Simulation summary

Formula; Space group; Case; Theory; Remark; Result
aminated monoclinic HfO2(001) with 3.8 bridging NH2 and 3.8 bridging OH per nm²; -; band of the symmetric N-H stretch of weakly hydrogen-bonded NH2 bonded to two Hf (one mode per cell) at the reacting site after the step N-H* + MoO2Cl2 → N-MoO2Cl* + HCl, supercell cross-section 1.1 nm²; r2SCAN+rVV10; "such values missed their lab check in r2SCAN+rVV10; the product may have lower forms"; "harmonic frequency 3449 cm^-1; harmonic frequency of the deuterated isotopologue (D replacing H) 2495 cm^-1"
IGZO; P2/m, #10; W_Ga, Ga and Zn ordered in rows, charge +2, spin 1/2, about Cs symmetry, nucleus: In with 6 O at 2.12 to 2.29 Å, 3.69 Å from the atom with the most spin, mean of 2 alike; HSE06; "sensitive to the k-mesh; the isotropic part lacks core polarization"; "isotropic hyperfine coupling constant a_iso for ¹¹⁵In 37.2 MHz; anisotropic ¹¹⁵In hyperfine interaction constant b (A∥ = a + 2b) 1.52 MHz"
Si dangling bond backed by Si_2O, with added CH3, in the interface region of HfO2 on a Si(001) substrate; -; 0.5 Å into the silicon from its upper (001) interface with HfO2 (interface 1); HISS; "one site in one model; the site was built around H, so may be tight; a lower structure may be missing; not checked against measurements"; "passivation reaction energy (negative if exothermic) exchanging atoms with graphite and H2 molecules (Fermi level at mid-gap of Si) -1.89 eV; energy change on passivation by CH4, giving off 1/2 H2, with the Fermi level at the centre of the silicon band gap (negative if energy is released) -0.44 eV"
hydroxylated hexagonal La2O3(0001) with 10.0 × 10¹⁴ OH per cm²; -; "band of the bend of OH bonded to three La (mixed with the Hf-O stretch of O bonded to Hf and three La; skeletal bend at La bonded to eight O; the 2nd highest in wavenumber of 3 such; one mode per cell) at the reacting site after the step O-HfCl3* + H2O → O-HfCl2(OH)* + HCl (earlier: HfCl4 binds at O-H and loses Cl as HCl), supercell cross-section 1.2 nm²"; rev-vdW-DF2; "such values missed their lab check in r2SCAN+rVV10; one of several forms of this termination; the product may have lower forms; less sure, as it couples to atoms that were held"; harmonic frequency 636 cm^-1
system of one C atom and an unsupported 1H-WS2 monolayer with one vacant S site in its upper face; -; -; HSE06-D3(BJ) on r2SCAN+rVV10 geometries; "r2SCAN+rVV10 missed the one such barrier measured; bonds of the sheet break open; partly strain, at r2SCAN+rVV10's lattice constant"; transition-state energy for passing through, relative to an adatom on the pristine sheet -0.16 eV
sapphire (aluminum oxide); -; Ir_Al, charge +2, spin 1, about C1 symmetry, nucleus: Al with 6 O at 1.81 to 2.04 Å, 2.89 Å from the atom with the most spin; r2SCAN on HSE06 geometries; -; "²⁷Al CQ -3.40 MHz; net spin within the atom's Voronoi cell 0.005 electrons"
COOH on Rh(111) in the presence of preadsorbed acac (1.3 ligands/nm²); -; 1.57 nm² cell, acac: acetylacetonate; r2SCAN+rVV10//rev-vdW-DF2; "the same calculation in rev-vdW-DF2 missed its lab check on clean surfaces; the slab's lower magnetic state isn't used"; formation energy referenced to gas-phase H2O, CH4 and H2 0.99 eV
α-cristobalite SiO2(101) at a hydroxyl coverage of 4.9 nm⁻² (one OH per silanol Si); -; "reaction O-Ta(OEt)4* + H2O → O-Ta(OH)(OEt)3* + EtOH (co-reactant's ligand exchange; following O-H* + Ta(OEt)5 → O-Ta(OEt)4* + EtOH; the grafted Ta is bonded to one O and one OH of the surface), slab area 1.63 nm² per cell"; HSE06-D3(BJ)//r2SCAN+rVV10 with a ωB97M-V cluster correction; "r2SCAN+rVV10 missed its lab check on barriers; the path ends above the lowest product, and the step's own rise may be far lower"; overall barrier Eb (biggest climb from any state to a downstream state, up to and including desorption) 1.45 eV
single-layer SnSe with the SnS-type structure; -; at -2% strain along the zigzag axis with the other axis held, in a form that is relaxed from a start with the two planes slid opposite ways, and the metals close together between the chalcogens, on the polar form's lattice; r²SCAN; not checked against measurements; E − E_polar 166.63 meV per 4-atom cell
amorphous ternary oxide containing indium and gallium in a mole ratio of 1 to 1; -; "O atom (neighbours Ga at 1.88 Å (which has 4 O), In at 2.08 Å (4 O), In at 2.13 Å (4 O); 2.35 Å from the defect) at an O vacancy (charge 0; the missing O was bonded to 3 In and 1 Ga; nearest metals In at 1.6 Å, In at 2.0 Å, Ga at 2.4 Å, In at 2.4 Å and In at 3.7 Å), 1 eV broadening applied, energy calibrant: measured ZnO peak"; r2SCAN with half a core hole; "not checked against measurements; a learned potential made the glass"; "O K-edge σ_abs at peak 1 of 2 1.08 Mb; maximum cross-section σ_max of O K-edge absorption peak 2 of 2 0.89 Mb"
sphalerite-type cadmium telluride; -; nearest-neighbor Ag_Cd–Na_Cd pair, charge 0, Cs symmetry, atom: the defect's Na, with 6 Te, 1 Ag and 2 Cd as neighbours; r²SCAN; -; "Einstein wavenumber ν̃_E in the stiffest direction with the remaining atoms held fixed 146 cm^-1; Einstein wavenumber along the intermediate principal axis (all other atoms fixed) 140 cm^-1; Einstein-oscillator wavenumber ν̃_E for one atom vibrating along its axis of smallest force constant in an otherwise rigid lattice 135 cm^-1"
amorphous In-Ga-Zn oxide (In:Ga:Zn = 2:1:3); -; Zn atom (bonded to 5 O at 1.97 to 2.33 Å), defect-free, quenched sample 7; r²SCAN; "such values missed their lab check; a learned potential made the glass"; "zinc-67 quadrupolar coupling C_Q 6.2 MHz; quadrupole asymmetry parameter η 0.81"
CH2CF2(ads) → CHCF2(ads) + H(ads) on the Ir(100) surface; -; -; optB88-vdW//rev-vdW-DF2; the same calculation in rev-vdW-DF2 missed its lab check; "Ea from the adsorbed reactant 0.50 eV; transition-state energy referenced to the vapor-phase reactant -1.15 eV"
the aqueous cleavage of the Ge-Si bond of GeH2(SiH3)-SiH3 (a cluster model of SiGe) by F⁻; -; 4 further explicit waters, etchant at 1 mol/L, direct path with no adduct; r2SCAN-D4/SMD//B3LYP-D4; this method missed its lab check; "G_rel of the reactant complex (RC) at 25 °C, with the infinitely separated reactants set to zero 23.0 kJ/mol; Gibbs energy of the first transition state relative to the separated reactants (Ge-F forms, Ge-O forms and Ge-Si breaks, 25 °C) 173.0 kJ/mol; relative free energy of the post-cleavage intermediate carrying a new group on its center (25 °C, sum of isolated reactants set to zero) 163.5 kJ/mol; ΔG‡ of the second TS (Ge–F scission with H transfer, 25 °C) measured from the separated reactants 159.2 kJ/mol; ΔG of the product complex vs. separated reactants (25 °C) 44.7 kJ/mol"
shorted PbZr0.5Ti0.5O3-based FeCAP (P4mm phase, (001) orientation) with Cr(001) electrodes; -; 17 cation planes thick, ending in PbO, ordered alloy, bcc Cr strained to fit the film, abrupt single-domain model; HSE06 band edges on the r2SCAN+rVV10 line-up; "this method missed its lab check; sensitive to spin; a band edge is near the Fermi level in r2SCAN+rVV10, so carriers may spill into the film; electrons in the film probably pin an interface's barrier"; "electron SBH at the interface on the tail side of the polarization vector 0.39 eV; EC − EF at the interface that the polarisation points towards 0.59 eV; EF − EV at the interface that the polarisation points away from 3.15 eV; hole Schottky barrier height with polarization pointing toward the interface 2.94 eV"
CH3CH(CH3)OH(a) → CH3CH(CH2)OH(a) + H(a) on Ru(0001) precovered with 0.6 p-cymene/nm²; -; 1.59 nm² cell, cymene: p-cymene; harmonic transition-state theory on optB88-vdW//rev-vdW-DF2; "the same calculation in rev-vdW-DF2 missed its lab check on clean surfaces' barriers; any barrier to entering the layer is left out; may be too fast, as any rise to the separated fragments isn't counted"; log10 of the probability of reaction per impinging gas molecule at 300 °C, provided the layer does not block it -2.5
Mn-doped ZnO (P63mc, 2.78% of Zn sites substituted, 1.2×10²¹ cm⁻³); -; periodic neutral impurities, r2SCAN lattice of the undoped host, spin-orbit coupling neglected; LAK on r2SCAN geometries; not checked against measurements; calculated Eg (undoped host) 1.465 eV
non-crystalline In–Ga–Zn oxide with [In]:[Ga]:[Zn] = 4:1:1; -; random atom, pristine structure; r2SCAN ΔSCF; "not checked against measurements; a learned potential made the glass"; "avg. ΔBE(O 1s) (56 sites, vs. mean O BE of the defect-free film) 0.03 eV; Eb(O 1s, lowest of 56 sites) − Eb(O 1s, defect-free film mean) -0.84 eV; highest of 56 site-resolved oxygen 1s binding-energy shifts, with the oxygen mean in the defect-free film taken as zero 0.92 eV; O 1s binding energy shift scatter (1σ, 56 sites) 0.36 eV; site-averaged oxygen 1s core-electron binding energy shift (ΔCEBE) for the 9 sites bonded to 2 indium and 1 gallium atoms, relative to the oxygen mean in the defect-free film 0.05 eV"
amorphous In-Ga-Zn oxide (In:Ga:Zn = 3:2:1); -; "Ga atom (bonded to 5 O; 3.79 Å from the defect) at an O vacancy holding two H (charge 0; as two H on metals; the missing O was bonded to 2 In and 2 Ga; nearest metals Ga at 1.6 Å, Ga at 1.9 Å, In at 2.9 Å, In at 3.4 Å and In at 3.5 Å)"; r²SCAN; "not checked against measurements; a learned potential made the glass; includes a lasting rearrangement of the glass; with the core hole its sign may differ"; "initial-state Ga 1s core-level binding energy shift relative to the Ga average in the defect-free film 0.01 eV; initial-state ΔBE(Ga 1s) vs. the same atom without the defect 0.44 eV"
Ta at the Σ5 (210)[001] symmetric tilt grain boundary in bcc W; -; substituting on the most open W site, one solute atom per 0.90 nm²; r²SCAN; this method missed its lab check; energy of the segregated solute minus that of the solute on a substitutional site in bulk W -0.34 eV
bare Nb(110) following iodine adsorption, 3.3 × 10¹⁴ cm⁻² I added; -; 0.92 nm^2 surface supercell; RPBE//r2SCAN+rVV10; r2SCAN+rVV10 missed its lab check on level shifts; "work function (WF) 3.81 eV; Δφ vs. the unmodified surface -0.57 eV"
uncovered (111) face of platinum; -; "Si atom (in SiH; bonded to H, and to 3 Pt of the surface) of reacted SiH2I2 (split into SiH (on Pt), H (on Pt) and 2 × I (on Pt)), adsorbed at an areal density of 0.94/nm²"; r2SCAN+rVV10; other products may be lower; "bonded Si–H distance 1.49 Å; shortest Si–Pt bond length to the surface 2.26 Å; d_max(Si–Pt) to the surface 2.29 Å; height h above the top non-H atom of the adsorbate-free slab 1.7 Å"
intermediate of the gas-phase silylation Mo(CH2CHCH2)Cp(CO)2 + Si2Cl6 → Mo(SiCl3)Cp(CO)2 + SiCl3CH2CHCH2; -; singlet, whose only reacting bonds are the old Mo-C and the new Mo-Si, off the path; ωB97M-V//ωB97X-D3(BJ); not checked against measurements; enthalpy minus the summed enthalpies of the isolated reactants, all at 298 K 54.3 kJ/mol
amorphous Si3N4 with 4.3 NH2 and 4.3 NH per nm²; -; "band of the symmetric C-H stretch of CH3 bonded to N (the higher in wavenumber of 2 such; one mode per cell) at the reacting site after the step N-H* + Hf(NMe2)4 → N-Hf(NMe2)3* + HNMe2, 1.2 nm² cell"; r2SCAN+rVV10; "not checked against measurements; one small patch, and a learned potential made the glass; the product may have lower forms"; integrated IR absorption intensity per cell, polarised along the surface normal 24 km/mol